Simulation summary

1. NbMn6Os3 in R32: DFT-r2SCAN volume 15 Å³/atom
2. Sn₅Co₄ in P2/m, #10: DFT-r2SCAN volume 24 Å³/atom